Relaxed structures from a DFT study of Ge on Al's site at the Sb core of the 90° Shockley partial in AlSb (F-43m)

They can include metastable forms and reference structures, such as a clean host or a free molecule. Learned potentials proposed many of the starting structures, and made any amorphous part.

The defect in the dipole's cell (Al287GeSb288, charge -3), relaxed in r2SCAN:
576
Lattice="21.3824 -21.4636 0.0156 23.9224 21.4636 -0.0279 0 0 17.4789" pbc="T T T"
Sb 22.236 -18.343 0.028
Al 24.732 -17.434 0.023
Sb 24.626 -14.756 0.011
Al 19.568 -13.881 0.011
Sb 11.955 -11.214 0.007
Sb 19.557 -11.194 0.007
Al 22.086 -10.291 0.004
Sb 22.141 -7.611 0.005
Al 9.383 -6.676 0.01
Al 24.668 -6.698 0.001
Al 32.144 -6.741 0.003
Sb 32.223 -4.085 0.005
Sb 9.292 -3.994 0.017
Sb 24.814 -4.022 0.003
Al 34.719 -3.207 0.001
Al 4.195 -3.118 0.018
Al 19.805 -3.144 0.001
Al 27.348 -3.101 -0.002
Sb 35.186 -0.608 -0.005
Sb 20.166 -0.481 -0.002
Sb 41.631 -0.492 0.002
Sb 27.66 -0.434 0.01
Al 39.064 0.347 0.015
Al 22.698 0.443 -0.004
Al 30.214 0.464 0.012
Sb 38.527 3.011 -0.005
Sb 23.008 3.111 -0.006
Sb 30.616 3.128 -0.005
Al 33.232 3.946 -0.012
Al 25.543 4.03 -0.005
Al 41.044 3.982 -0.009
Al 18.115 4.067 -0.005
Sb 25.676 6.708 -0.009
Sb 33.29 6.655 -0.016
Al 35.853 7.524 -0.015
Al 20.7 7.597 -0.011
Al 28.211 7.609 -0.01
Sb 20.736 10.259 -0.013
Sb 28.262 10.291 -0.013
Al 23.236 11.178 -0.013
Al 30.796 11.186 -0.016
Sb 23.208 13.849 -0.013
Sb 30.778 13.87 -0.018
Al 18.208 14.659 -0.021
Al 25.712 14.759 -0.013
Sb 25.61 17.432 -0.012
Al 20.565 18.303 -0.022
Sb 3.82 -0.45 0.111
Al 8.67 0.435 0.062
Al 1.273 0.454 0.06
Al 15.087 0.665 0.32
Al 12.728 0.661 1.402
Sb 13.334 -3.906 2.015
Al 13.271 -6.616 2.112
Sb 11.926 3.171 2.052
Al 7.061 4.088 2.141
Al 14.372 4.148 2.141
Al 9.47 7.655 2.113
Sb 18.444 -18.355 2.206
Al 20.956 -17.444 2.208
Sb 20.852 -14.765 2.196
Sb 28.362 -14.711 2.167
Al 15.73 -13.927 2.195
Al 23.366 -13.862 2.192
Sb 15.746 -11.215 2.185
Sb 23.345 -11.184 2.187
Sb 30.832 -11.155 2.158
Al 10.699 -10.256 2.196
Al 18.284 -10.303 2.194
Al 25.854 -10.265 2.186
Al 33.348 -10.318 2.171
Sb 33.351 -7.67 2.18
Sb 18.341 -7.609 2.199
Sb 25.905 -7.592 2.185
Sb 10.718 -7.536 2.191
Al 35.866 -6.852 2.181
Al 20.886 -6.716 2.192
Al 28.422 -6.687 2.177
Sb 35.868 -4.229 2.171
Sb 5.512 -3.992 2.209
Sb 21.031 -4.035 2.201
Sb 28.553 -4.016 2.181
Al 38.313 -3.241 2.184
Al 15.979 -3.084 2.159
Al 23.581 -3.121 2.19
Al 31.075 -3.114 2.189
Al 8.037 -3.041 2.242
Sb 37.924 -0.627 2.186
Sb 23.882 -0.451 2.206
Sb 31.432 -0.457 2.184
Al 34.026 0.343 2.186
Al 19.039 0.426 2.216
Al 42.799 0.44 2.194
Al 26.432 0.47 2.193
Sb 34.496 3.021 2.179
Sb 4.605 3.12 2.188
Sb 19.283 3.101 2.18
Sb 26.789 3.138 2.18
Al 37.144 3.824 2.178
Al 21.792 4.012 2.185
Al 29.357 4.031 2.18
Sb 37.12 6.566 2.17
Sb 21.921 6.686 2.177
Sb 29.475 6.717 2.174
Sb 14.442 6.79 2.169
Al 16.959 7.598 2.168
Al 24.434 7.605 2.178
Al 32.034 7.589 2.171
Sb 16.978 10.249 2.164
Sb 24.486 10.283 2.174
Sb 32.081 10.292 2.167
Al 19.481 11.134 2.169
Al 27.006 11.196 2.174
Sb 19.455 13.79 2.168
Sb 26.991 13.876 2.175
Al 21.935 14.733 2.168
Al 29.515 14.788 2.174
Sb 21.826 17.401 2.165
Al 24.306 18.326 2.167
Sb 23.955 20.996 2.188
Sb 16.543 -0.461 2.252
Al 5.128 0.466 2.267
Sb 7.729 -0.365 2.417
Sb 12.768 -0.411 3.931
Al 29.601 -10.269 4.348
Sb 14.513 -7.544 4.335
Al 12.175 -3.012 4.26
Sb 15.538 3.105 4.306
Al 10.729 4.127 4.261
Sb 10.714 6.784 4.284
Sb 13.21 10.295 4.349
Sb 22.242 -18.339 4.39
Al 24.741 -17.43 4.387
Sb 17.042 -14.8 4.379
Sb 24.627 -14.754 4.376
Al 19.568 -13.887 4.381
Al 27.126 -13.842 4.367
Sb 11.958 -11.215 4.377
Sb 19.56 -11.202 4.374
Sb 27.097 -11.169 4.365
Al 14.483 -10.261 4.36
Al 22.087 -10.296 4.372
Sb 22.146 -7.617 4.37
Sb 29.632 -7.606 4.36
Al 17.077 -6.68 4.382
Al 24.669 -6.695 4.368
Al 32.145 -6.742 4.362
Al 9.465 -6.554 4.382
Sb 39.524 -4.154 4.37
Sb 32.229 -4.086 4.365
Sb 17.179 -3.989 4.393
Sb 24.818 -4.022 4.369
Sb 9.498 -3.818 4.391
Al 34.738 -3.229 4.366
Al 4.16 -3.128 4.38
Al 19.772 -3.127 4.383
Al 27.348 -3.1 4.365
Sb 35.179 -0.62 4.368
Sb 3.794 -0.457 4.383
Sb 41.623 -0.488 4.383
Sb 27.669 -0.434 4.365
Al 39.043 0.341 4.373
Al 15.268 0.416 4.409
Al 22.678 0.444 4.413
Al 1.26 0.456 4.379
Al 30.224 0.463 4.363
Sb 38.522 3.009 4.364
Sb 23.019 3.112 4.37
Sb 30.617 3.129 4.363
Sb 8.235 3.261 4.359
Al 18.042 3.993 4.354
Al 25.553 4.035 4.368
Al 33.229 3.961 4.361
Al 41.042 3.974 4.362
Sb 18.163 6.666 4.352
Sb 25.69 6.717 4.361
Sb 33.29 6.664 4.357
Al 35.856 7.525 4.354
Al 20.671 7.568 4.358
Al 28.226 7.627 4.359
Al 13.209 7.651 4.35
Sb 20.717 10.237 4.355
Sb 28.289 10.316 4.356
Al 15.734 11.112 4.352
Al 23.218 11.164 4.356
Al 30.828 11.229 4.353
Sb 15.725 13.751 4.351
Sb 23.19 13.837 4.354
Sb 30.847 13.934 4.351
Al 18.21 14.665 4.355
Al 25.694 14.749 4.354
Sb 25.58 17.422 4.354
Al 20.576 18.308 4.355
Sb 20.129 -0.463 4.461
Al 8.834 0.674 4.699
Al 11.188 0.658 5.778
Sb 11.904 3.176 6.429
Sb 15.746 -11.217 6.541
Sb 30.833 -11.168 6.528
Al 25.854 -10.265 6.546
Al 33.341 -10.308 6.546
Sb 33.348 -7.663 6.548
Sb 18.349 -7.622 6.55
Al 28.419 -6.684 6.543
Al 13.266 -6.617 6.541
Sb 13.322 -3.905 6.534
Al 31.073 -3.116 6.542
Al 34.01 0.343 6.542
Sb 34.491 3.021 6.546
Sb 19.252 3.092 6.546
Al 37.14 3.824 6.546
Al 14.397 4.042 6.503
Al 21.774 3.999 6.546
Al 29.362 4.033 6.548
Sb 37.118 6.565 6.541
Sb 14.428 6.711 6.519
Sb 21.912 6.676 6.542
Sb 29.477 6.719 6.545
Al 9.474 7.637 6.484
Al 16.939 7.571 6.535
Al 24.427 7.597 6.542
Al 32.035 7.59 6.544
Sb 16.971 10.229 6.536
Sb 24.48 10.274 6.539
Sb 32.08 10.293 6.539
Al 19.475 11.125 6.54
Al 26.999 11.184 6.538
Sb 19.455 13.785 6.54
Sb 26.977 13.862 6.536
Al 21.937 14.733 6.541
Al 29.499 14.766 6.529
Sb 21.833 17.404 6.543
Al 24.315 18.332 6.546
Sb 18.449 -18.358 6.575
Al 20.961 -17.448 6.576
Sb 20.854 -14.767 6.567
Sb 28.356 -14.709 6.567
Al 15.728 -13.928 6.558
Al 23.368 -13.864 6.563
Sb 23.344 -11.184 6.558
Al 10.699 -10.259 6.56
Al 18.286 -10.311 6.556
Sb 25.903 -7.591 6.552
Sb 10.716 -7.54 6.563
Al 35.865 -6.853 6.551
Al 20.893 -6.724 6.554
Sb 35.866 -4.231 6.561
Sb 5.483 -4.024 6.553
Sb 21.042 -4.046 6.552
Sb 28.55 -4.013 6.552
Al 38.309 -3.243 6.553
Al 7.996 -3.065 6.556
Al 15.934 -3.052 6.6
Al 23.591 -3.128 6.556
Sb 37.917 -0.629 6.558
Sb 23.936 -0.463 6.566
Sb 31.418 -0.457 6.551
Al 18.816 0.434 6.628
Al 42.838 0.44 6.558
Al 4.903 0.453 6.61
Al 26.468 0.471 6.555
Sb 4.592 3.13 6.563
Sb 26.798 3.14 6.552
Al 7.059 4.093 6.57
Sb 24.013 21.009 6.561
Sb 7.392 -0.443 6.654
Sb 16.207 -0.378 6.772
Sb 11.158 -0.435 8.289
Al 11.807 -3.036 8.62
Al 10.74 4.113 8.627
Sb 17.04 -14.791 8.747
Sb 24.626 -14.756 8.75
Al 27.112 -13.809 8.739
Sb 11.955 -11.214 8.748
Sb 19.557 -11.194 8.746
Sb 27.091 -11.146 8.735
Al 14.491 -10.296 8.729
Al 22.086 -10.291 8.743
Al 29.602 -10.266 8.712
Sb 14.545 -7.595 8.702
Sb 22.141 -7.611 8.746
Sb 29.632 -7.603 8.725
Al 9.383 -6.676 8.75
Al 17.1 -6.713 8.737
Al 24.668 -6.698 8.74
Al 32.145 -6.742 8.727
Sb 39.508 -4.159 8.745
Sb 32.222 -4.085 8.728
Sb 17.236 -4.033 8.733
Sb 24.816 -4.022 8.748
Al 34.719 -3.207 8.731
Al 19.806 -3.143 8.74
Al 27.35 -3.101 8.74
Sb 35.185 -0.609 8.723
Sb 20.167 -0.481 8.736
Sb 41.632 -0.492 8.733
Sb 27.66 -0.434 8.749
Al 39.065 0.347 8.725
Al 22.698 0.443 8.733
Al 30.214 0.465 8.733
Sb 38.527 3.011 8.728
Sb 8.299 3.126 8.722
Sb 23.008 3.111 8.732
Sb 30.616 3.129 8.736
Sb 15.622 3.255 8.724
Al 33.232 3.947 8.737
Al 25.543 4.03 8.732
Al 41.044 3.982 8.728
Al 18.115 4.067 8.732
Sb 18.196 6.721 8.723
Sb 25.676 6.708 8.729
Sb 33.29 6.655 8.732
Sb 10.705 6.768 8.669
Al 35.853 7.524 8.726
Al 13.212 7.617 8.702
Al 20.7 7.597 8.727
Al 28.211 7.609 8.729
Sb 13.21 10.27 8.705
Sb 20.736 10.259 8.724
Sb 28.262 10.291 8.726
Al 15.729 11.103 8.723
Al 23.236 11.178 8.725
Al 30.796 11.186 8.724
Sb 15.719 13.751 8.725
Sb 23.207 13.849 8.724
Sb 30.778 13.87 8.721
Al 18.208 14.658 8.726
Al 25.712 14.759 8.725
Sb 25.61 17.432 8.726
Al 20.566 18.303 8.726
Sb 22.236 -18.343 8.767
Al 24.731 -17.434 8.762
Al 19.568 -13.881 8.75
Sb 9.292 -3.994 8.756
Al 4.195 -3.118 8.756
Al 8.67 0.435 8.802
Al 1.273 0.453 8.801
Sb 3.82 -0.45 8.851
Al 15.087 0.665 9.059
Al 12.728 0.661 10.141
Sb 13.333 -3.907 10.755
Sb 11.926 3.17 10.791
Sb 18.444 -18.355 10.944
Al 20.957 -17.444 10.947
Sb 20.852 -14.765 10.935
Sb 28.362 -14.711 10.906
Al 15.729 -13.929 10.934
Al 23.366 -13.862 10.932
Sb 15.745 -11.217 10.924
Sb 23.345 -11.183 10.927
Sb 30.832 -11.155 10.896
Al 10.699 -10.256 10.936
Al 18.284 -10.303 10.933
Al 25.856 -10.265 10.925
Al 33.35 -10.327 10.908
Sb 33.347 -7.676 10.909
Sb 18.34 -7.61 10.939
Sb 25.906 -7.592 10.925
Sb 10.718 -7.536 10.931
Al 35.862 -6.874 10.938
Al 20.886 -6.716 10.932
Al 28.424 -6.69 10.912
Al 13.271 -6.617 10.851
Sb 35.883 -4.227 10.923
Sb 5.513 -3.992 10.947
Sb 21.029 -4.035 10.941
Sb 28.56 -4.018 10.928
Al 38.339 -3.212 10.943
Al 15.978 -3.084 10.898
Al 23.578 -3.12 10.93
Al 31.079 -3.103 10.897
Sb 37.934 -0.608 10.906
Sb 23.88 -0.451 10.945
Sb 31.414 -0.451 10.92
Al 34.005 0.317 10.905
Al 42.793 0.44 10.929
Al 26.43 0.473 10.929
Sb 34.499 3 10.929
Sb 4.605 3.121 10.928
Sb 19.283 3.1 10.918
Sb 26.787 3.139 10.919
Al 37.148 3.817 10.916
Al 21.792 4.011 10.923
Al 29.354 4.031 10.918
Al 7.061 4.088 10.881
Al 14.372 4.146 10.88
Sb 37.12 6.56 10.909
Sb 21.921 6.685 10.914
Sb 29.474 6.718 10.914
Sb 14.442 6.788 10.908
Al 16.961 7.59 10.908
Al 24.434 7.605 10.916
Al 32.033 7.591 10.914
Al 9.47 7.655 10.852
Sb 16.984 10.24 10.905
Sb 24.487 10.283 10.912
Sb 32.08 10.293 10.909
Al 19.485 11.129 10.91
Al 27.006 11.196 10.913
Sb 19.462 13.785 10.907
Sb 26.991 13.876 10.913
Al 21.941 14.732 10.908
Al 29.515 14.789 10.913
Sb 21.836 17.4 10.905
Al 24.313 18.327 10.906
Sb 23.952 20.997 10.927
Al 8.037 -3.041 10.981
Sb 16.543 -0.461 10.991
Al 19.039 0.426 10.954
Al 5.127 0.466 11.007
Sb 7.728 -0.365 11.156
Sb 12.769 -0.412 12.671
Al 12.175 -3.013 12.999
Sb 15.538 3.104 13.045
Al 10.729 4.127 13.001
Sb 10.713 6.783 13.023
Sb 22.243 -18.338 13.129
Al 24.741 -17.429 13.127
Sb 17.042 -14.799 13.118
Sb 24.628 -14.753 13.115
Al 19.569 -13.887 13.121
Al 27.127 -13.84 13.106
Sb 11.958 -11.218 13.116
Sb 19.561 -11.202 13.113
Sb 27.099 -11.167 13.104
Al 14.482 -10.263 13.1
Al 22.087 -10.296 13.112
Al 29.605 -10.268 13.088
Sb 22.146 -7.616 13.11
Sb 29.631 -7.6 13.1
Sb 14.513 -7.545 13.075
Al 32.159 -6.776 13.102
Al 17.076 -6.68 13.122
Al 24.669 -6.695 13.107
Al 9.465 -6.553 13.121
Sb 39.543 -4.16 13.109
Sb 32.204 -4.098 13.105
Sb 17.177 -3.989 13.133
Sb 24.817 -4.021 13.108
Sb 9.497 -3.818 13.13
Ge 34.719 -3.245 13.103
Al 4.163 -3.126 13.12
Al 19.769 -3.126 13.122
Al 27.346 -3.097 13.105
Sb 35.182 -0.638 13.108
Sb 3.792 -0.456 13.122
Sb 41.622 -0.488 13.123
Sb 27.661 -0.432 13.104
Al 39.042 0.342 13.112
Al 15.268 0.415 13.149
Al 1.257 0.457 13.118
Al 30.212 0.468 13.103
Sb 38.528 3.01 13.103
Sb 23.017 3.112 13.11
Sb 30.613 3.13 13.103
Sb 8.235 3.262 13.098
Al 18.043 3.989 13.094
Al 25.551 4.036 13.107
Al 33.227 3.955 13.101
Al 41.047 3.976 13.102
Sb 18.165 6.66 13.092
Sb 25.689 6.718 13.1
Sb 33.29 6.659 13.097
Al 35.856 7.52 13.094
Al 13.21 7.647 13.09
Al 20.673 7.564 13.098
Al 28.225 7.628 13.099
Sb 20.721 10.232 13.095
Sb 13.211 10.292 13.089
Sb 28.288 10.317 13.095
Al 15.738 11.094 13.091
Al 23.221 11.162 13.096
Al 30.827 11.232 13.092
Sb 15.739 13.736 13.091
Sb 23.195 13.835 13.094
Sb 30.846 13.936 13.091
Al 18.223 14.658 13.095
Al 25.698 14.749 13.094
Sb 25.586 17.423 13.094
Al 20.593 18.311 13.095
Sb 20.128 -0.462 13.201
Al 22.677 0.445 13.152
Al 8.834 0.674 13.438
Al 11.188 0.658 14.517
Sb 11.904 3.175 15.168
Al 14.397 4.041 15.243
Al 9.474 7.637 15.224
Sb 18.449 -18.357 15.316
Al 20.962 -17.448 15.316
Sb 20.855 -14.767 15.307
Sb 28.356 -14.708 15.307
Al 15.728 -13.931 15.298
Al 23.369 -13.864 15.303
Sb 15.745 -11.219 15.28
Sb 23.345 -11.184 15.298
Sb 30.832 -11.167 15.269
Al 10.698 -10.259 15.298
Al 18.285 -10.312 15.295
Al 25.855 -10.265 15.287
Al 33.344 -10.317 15.288
Sb 33.344 -7.669 15.298
Sb 18.349 -7.623 15.289
Sb 25.904 -7.591 15.291
Sb 10.716 -7.54 15.302
Al 35.86 -6.873 15.272
Al 20.892 -6.724 15.294
Al 28.42 -6.687 15.288
Al 13.266 -6.617 15.28
Sb 35.877 -4.228 15.286
Sb 5.484 -4.023 15.294
Sb 21.039 -4.046 15.291
Sb 28.554 -4.016 15.284
Sb 13.322 -3.905 15.274
Al 38.334 -3.215 15.272
Al 7.997 -3.065 15.296
Al 15.933 -3.052 15.34
Al 23.588 -3.127 15.294
Al 31.076 -3.106 15.314
Sb 37.924 -0.61 15.316
Sb 23.934 -0.462 15.306
Sb 31.399 -0.453 15.294
Al 33.988 0.317 15.302
Al 42.832 0.44 15.302
Al 4.903 0.453 15.349
Al 26.465 0.473 15.297
Sb 34.495 2.999 15.275
Sb 4.592 3.13 15.302
Sb 19.252 3.091 15.287
Sb 26.795 3.141 15.291
Al 37.145 3.817 15.286
Al 21.774 3.998 15.287
Al 29.359 4.034 15.289
Al 7.059 4.093 15.309
Sb 37.117 6.56 15.281
Sb 14.428 6.71 15.26
Sb 21.912 6.675 15.283
Sb 29.476 6.72 15.284
Al 16.941 7.564 15.274
Al 24.427 7.596 15.282
Al 32.034 7.592 15.28
Sb 16.976 10.22 15.276
Sb 24.481 10.274 15.28
Sb 32.08 10.294 15.277
Al 19.479 11.12 15.279
Al 27 11.184 15.278
Sb 19.463 13.78 15.28
Sb 26.978 13.862 15.276
Al 21.943 14.732 15.28
Al 29.5 14.767 15.27
Sb 21.842 17.403 15.282
Al 24.322 18.333 15.285
Sb 24.009 21.01 15.301
Sb 7.392 -0.443 15.393
Al 18.816 0.433 15.368
Sb 16.206 -0.378 15.512
Sb 11.159 -0.435 17.028
Sb 14.545 -7.595 17.441
Al 11.807 -3.036 17.36
Al 10.74 4.113 17.366
Sb 10.705 6.769 17.408
Al 13.212 7.617 17.442
Sb 13.21 10.27 17.449
Sb 17.04 -14.791 17.487
Al 27.112 -13.809 17.479
Sb 27.091 -11.146 17.475
Al 14.491 -10.296 17.468
Al 29.602 -10.266 17.455
Sb 29.632 -7.603 17.468
Al 17.1 -6.713 17.477
Sb 39.507 -4.158 17.469
Sb 17.236 -4.033 17.473
Sb 8.299 3.126 17.461
Sb 15.622 3.255 17.464
Sb 18.196 6.721 17.465
Al 15.728 11.104 17.452
Sb 15.719 13.753 17.453
